{"formula": "Sr2ZrHfO6", "sg": "P4/mmm", "xc": "PBE", "calculated electronic band gap [eV]": 3.44}
{"formula": "VPtSe4", "sg": "C2/m", "xc": "PBE+D3(BJ)", "DOS near E_F (about ±0.2 eV) [states/eV per atom]": 0.405, "spin polarisation near the Fermi level [%]": 61.01, "largest local magnetic moment (spin contribution) [μ_B]": 1.264}
{"formula": "Sn2SSe", "case": "two-dimensional structure", "xc": "PBEsol", "VBM depth below vacuum [eV]": 4.32}
{"formula": "delafossite ScCuO2", "sg": "R-3m", "case": "+1.2% uniaxial strain along [0001]", "xc": "PBEsol", "E(ε) − E(0) [meV/atom]": 1.699, "uniaxial stress (+ tensile, − compressive) [GPa]": 3.721}